DFT results

Task: estimate the DFT-r2SCAN result for InAl₆N₇ [R3m, No. 160] (+0.5% strain applied along the [0001] axis).
Answer: average lateral strain -0.083 %

Q: What does DFT-HSE06 give for Al₇As₂Sb₅ [R3m, No. 160] (-1% strain applied along the [112̄0] axis)?
A: The average lateral strain is 0.238 %.

Task: estimate the DFT-PBEsol result for Hf2Mn3Fe [R-3m] (+1% uniaxial strain along [0001]).
Answer: average lateral strain -0.335 %

Task: estimate the DFT-PBEsol result for ScTl₂InCl₆ [R3, No. 146] (-3% strain applied along the [11̄00] axis).
Answer: average lateral strain 1.598 %

Q: What does DFT-r2SCAN give for Hf₄IrAu [P4/mmm, No. 123] (+2% strain applied along the [001] axis)?
A: The average lateral strain is -0.722 %.

Q: What does r²SCAN+D3(BJ) give for ordered Hf₀.₅Ti₀.₅SeTe [P3̄m1, No. 164] (+1.5% strain applied along the [112̄0] axis)?
A: The average lateral strain is -0.306 %.

Q: What does DFT-HSE06 give for ordered ScIn₀.₅Ga₀.₅O₃ [P3̄m1, No. 164] (-1% strain applied along the [0001] axis)?
A: The average lateral strain is 0.191 %.

Q: What does DFT-r2SCAN give for ZrMoN [P4/nmm, No. 129] (+0.5% strain applied along the [110] axis)?
A: The average lateral strain is -0.116 %.

Task: estimate the DFT-r2SCAN result for PtPdNi₂Si₂ [P4mm, No. 99] (+0.8% strain applied along the [001] axis).
Answer: average lateral strain -0.280 %

Task: estimate the DFT-r2SCAN result for magnesium metasilicate ilmenite (+4.5% strain applied along the [0001] axis).
Answer: average lateral strain -0.483 %

Q: What does DFT-HSE06 give for MgCN₂ (magnesium carbodiimide) [P6₃/mmc, No. 194] (-1.2% strain applied along the [11̄00] axis)?
A: The average lateral strain is 0.227 %.

Task: estimate the DFT-r2SCAN result for ordered HgSe₀.₄Te₀.₆ [R3m, No. 160] (+1.5% strain applied along the [11̄00] axis).
Answer: average lateral strain -0.535 %

Task: estimate the DFT-r2SCAN result for RbScO₂ [P6₃/mmc, No. 194] (-2% strain applied along the [11̄00] axis).
Answer: average lateral strain 0.427 %

Q: What does DFT-r2SCAN give for Sn2TaNbO7 [Cm] (+1% uniaxial strain along [001])?
A: The average lateral strain is -0.299 %.

Q: What does DFT-PBEsol give for Ga₅Al₂SbAs₆ [R3m, No. 160] (+3% strain applied along the [112̄0] axis)?
A: The average lateral strain is -0.742 %.

Task: estimate the DFT-r2SCAN result for Mg2CdZnO4 [P-4m2] (+1% uniaxial strain along [001]).
Answer: average lateral strain -0.431 %

Q: What does DFT-r2SCAN give for stannite Cu2CdSnSe4 [I-42m] (+1.5% uniaxial strain along [001])?
A: The average lateral strain is -0.579 %.

Q: What does DFT-r2SCAN give for In₂SnPb [I4̄m2, No. 119] (+2% strain applied along the [010] axis)?
A: The average lateral strain is -0.849 %.

Task: estimate the DFT-r2SCAN result for AlB2N2P [I-4m2] (-3% uniaxial strain along [110]).
Answer: average lateral strain 0.796 %

Task: estimate the DFT-r2SCAN result for SrCO3 [R3m] (-1% uniaxial strain along [1-100]).
Answer: average lateral strain 0.367 %

Q: What does DFT-r2SCAN give for Sc₃Cu₂Zn [P4/mmm, No. 123] (-1% strain applied along the [110] axis)?
A: The average lateral strain is 0.275 %.

Task: estimate the DFT-HSE06 result for AlB₂P₃ [P3m1, No. 156] (-0.75% strain applied along the [0001] axis).
Answer: average lateral strain 0.127 %

Task: estimate the DFT-r2SCAN result for ordered Sc₀.₇₅In₀.₂₅N [I4/mmm, No. 139] (+2% strain applied along the [001] axis).
Answer: average lateral strain -0.484 %

Q: What does DFT-r2SCAN give for ordered In₀.₅Ga₀.₅BN₂ [I4̄2m, No. 121] (+1.6% strain applied along the [001] axis)?
A: The average lateral strain is -0.484 %.